DFT results

Q: What does DFT (PBEsol) give for a (001) slab of manganese sulfide (MnS2) (Pa-3, #205) (5.4 Å slab) (remark: doubtful)?
A: The electronic density of states near the Fermi level (within about 0.2 eV) is 0.248 states/eV per atom and the spin polarisation near the Fermi level is -77.82 %.

Q: What does AM05 give for a (110) film of ScAu2In (about 7 Å thick, with Ag for the outermost Au) (remark: doubtful)?
A: The electronic density of states near the Fermi level (within about 0.2 eV) is 0.652 states/eV per atom.

Q: What does DFT (PBE) give for a (110) slab of Ti-W-Mo-Ni compound TiWMoNi (F-43m, #216) (6.6 Å slab)?
A: The electronic density of states near the Fermi level (within about 0.2 eV) is 1.184 states/eV per atom.

Q: What does DFT (PBE) give for a film with its surfaces parallel to the (11-20) planes of Ca-Mg compound CaMg (approximately 7 Å thick, {110} in cubic notation, with lanthanum replacing the outermost calcium)?
A: The electronic density of states near the Fermi level (within about 0.2 eV) is 1.461 states/eV per atom.

Task: estimate the DFT (LDA) result for the (100) surface of beta-Sn (I41/amd) (14.6 Å film).
Answer: electronic density of states near the Fermi level (within about 0.2 eV) 0.579 states/eV per atom

Task: estimate the PW91 result for the ordered Pb2Si0.5Ge0.5 (101) surface (P4/mmm, #123) (8.3 Å slab).
Answer: electronic density of states near the Fermi level (within about 0.2 eV) 0.597 states/eV per atom

Q: What does DFT (PBE) give for a (010) slab of lutetium indium aluminum arsenide (Lu2InAl2As) (Amm2, #38) (8.4 Å slab)?
A: The electronic density of states near the Fermi level (within about 0.2 eV) is 0.334 states/eV per atom.

Task: estimate the DFT (PBEsol) result for a film with its surfaces parallel to the (010) planes of tantalum oxide (Ta2O5) (approx. thickness 13 Å, Se instead of the outermost O).
Answer: electronic density of states near the Fermi level (within about 0.2 eV) 0.381 states/eV per atom

Q: What does DFT (PBE) give for CoPd (R-3m)?
A: The electronic density of states near the Fermi level (within about 0.2 eV) is 1.077 states/eV per atom, the Fermi velocity averaged over the Fermi surface is 3.595 10⁵ m/s, the spin polarisation near the Fermi level is -74.89 % and the highest spin moment of any atom is 1.891 μB.
In the lab, CoPd (phase not stated) shows an ordered moment of 1.97 μB (for Co, neutron diffraction).

Task: estimate the DFT (PBEsol) result for a (11-20) slab of Au-Ag compound AuAg (R-3m, #166) (7.3 Å slab) (remark: doubtful).
Answer: electronic density of states near the Fermi level (within about 0.2 eV) 0.368 states/eV per atom

Q: What does PBE+D3(BJ) give for HfSSe (P63mc, #186) (remark: doubtful)?
A: The electronic density of states near the Fermi level (within about 0.2 eV) is 0.112 states/eV per atom.

Q: What does DFT (PBEsol) give for the (0001) surface of 4H-Ag (P63/mmc) (16.9 Å film)?
A: The electronic density of states near the Fermi level (within about 0.2 eV) is 0.295 states/eV per atom.

Q: What does DFT (PBE) give for B2 HfCo (Pm-3m)?
A: The electronic density of states near the Fermi level (within about 0.2 eV) is 0.757 states/eV per atom, the Fermi velocity averaged over the Fermi surface is 4.000 10⁵ m/s, the spin polarisation near the Fermi level is 12.81 % and the highest spin moment of any atom is 1.028 μB.

Q: What does DFT (LDA) give for a film with its surfaces parallel to the (100) planes of ordered Hf0.5Ti0.5Si (thickness ≈ 7 Å, indices referred to the ordered cell, Ta substituted for the outermost Ti)?
A: The electronic density of states near the Fermi level (within about 0.2 eV) is 0.629 states/eV per atom.

Task: estimate the DFT (PBEsol) result for the (001) surface of CrB-type CaSi (Cmcm) (9.7 Å film) (remark: doubtful).
Answer: electronic density of states near the Fermi level (within about 0.2 eV) 0.251 states/eV per atom

Q: What does DFT (PBE) give for a film with its surfaces parallel to the (001) planes of nickel germanide (NiGe) (approx. thickness 12 Å, Al instead of the outermost Ge)?
A: The electronic density of states near the Fermi level (within about 0.2 eV) is 0.327 states/eV per atom.

Q: What does DFT (PBE) give for the δ-TiH2 (111) surface (15.3 Å slab)?
A: The electronic density of states near the Fermi level (within about 0.2 eV) is 0.691 states/eV per atom.

Q: What does DFT (PBEsol) give for a (10-11) slab of Na-Hg compound NaHg2 (P6/mmm, #191) (10.7 Å slab)?
A: The electronic density of states near the Fermi level (within about 0.2 eV) is 0.380 states/eV per atom.

Q: What does DFT (r2SCAN) give for the (0001) surface of HfNi3 (P63/mmc) (6.4 Å film) (remark: doubtful)?
A: The electronic density of states near the Fermi level (within about 0.2 eV) is 0.787 states/eV per atom.

Q: What does PW91 give for MoGaAs (I4mm)?
A: The electronic density of states near the Fermi level (within about 0.2 eV) is 0.222 states/eV per atom and the Fermi velocity averaged over the Fermi surface is 3.587 10⁵ m/s.

Q: What does DFT (LDA) give for TiNbO4 (I-4m2)?
A: The electronic density of states near the Fermi level (within about 0.2 eV) is 0.647 states/eV per atom, the spin polarisation near the Fermi level is 32.98 % and the highest spin moment of any atom is 0.268 μB.

Task: estimate the DFT (PBEsol) result for the fcc Au (111) surface (4.7 Å slab) (remark: doubtful).
Answer: electronic density of states near the Fermi level (within about 0.2 eV) 0.308 states/eV per atom

Q: What does DFT (PBE) give for a film with its surfaces parallel to the (0001) planes of K (with a thickness of about 8 Å)?
A: The electronic density of states near the Fermi level (within about 0.2 eV) is 0.767 states/eV per atom.

Q: What does PW91 give for a film with its surfaces parallel to the (110) planes of Ru-Rh-Al compound RuRhAl2 (approx. thickness 10 Å, Ge instead of the outermost Al)?
A: The electronic density of states near the Fermi level (within about 0.2 eV) is 0.460 states/eV per atom.